DFT results

Crystal & Space group & Case & Functional & Remark & Result \\
\hline
Na2MgAlF7 & Imma & neutral F vacancy (next to 1 Al), 44-atom cell, from the pure elements & r2SCAN+D4 & - & formation energy 7.1 eV \\
ZrTiPd(001) & P4/nmm & thickness t = 10.5 Å & r2SCAN+rVV10 & doubtful: it includes the strain energy of another functional's geometry & surface energy 2.6 J/m² \\
TaNbAgS₄ & P3m1 & - & r2SCAN+D3(BJ)-ATM & - & density of states within about 0.2 eV of the Fermi level 0.386 states/eV per atom \\
TiV2Ir & F-43m & Cr substituting for V (next to 4 Ti and 4 V), 1 in 16 & BEEF-vdW & - & density of states within about 0.4 eV of the Fermi level 0.804 states/eV per atom \\
In₅GaN₅Sb & P3m1 & neutral nitrogen vacancy defect (site 4 of 5), vs. pure elements, 36 atoms/cell & PET-MAD-S 1.6 (machine-learned potential) & - & formation energy 1.5 eV \\
Zr₅Ir₃ & P6₃/mcm & rhodium replacing iridium, site fraction 1/12 & r2SCAN+rVV10 & - & substitution energy 0.4 eV \\
ZrMnPt₂ & I4/mmm & - & PET-OMat-S (machine-learned potential) & without LO-TO splitting & highest zone-center phonon frequency 219 cm⁻¹ \\
NbPt₂ & Immm & indium replacing platinum, site fraction 1/18 & hybrid DFT (HSE06) & doubtful & substitution energy 1.0 eV \\